DFT results

## LuNi2B2C [I4/mmm]
PBEsol results
ρ0λ along c: 9.902 10⁻¹⁶ Ω m²

## CsRbMgSe2 [I-4m2]
PBEsol results
calculated smallest direct gap: 1.290 eV

## PtAu3 [C2/m]
SG4 results
average DOS within approximately ±0.2 eV of the Fermi level: 0.404 states/eV per atom
average Fermi velocity: 7.598 10⁵ m/s

## PtCu3 [Pm-3m]
PBEsol+SOC results
calculated energy gap: 0.00 eV
measured: band gap = 0 eV (ordered L1_2, metallic, no gap)

## Hf3TaC [Pm-3m]
r2SCAN results
E_form: -0.27 eV/atom

## Cs2BaCaZnSe4 [Cm], (010)-plane biaxial strain: +3%, cell clamped out of plane
PBEsol results
remark: without LO-TO splitting
highest-frequency Γ mode without LO–TO splitting: 248 cm-1

## HgZn3SeTe3 [R3m]
Stillinger-Weber (force field) results
cell volume per atom: 28.0 Å³/atom

## Ga4PAs2Sb [P-4m2]
HISS results
cell volume per atom: 23.2 Å³/atom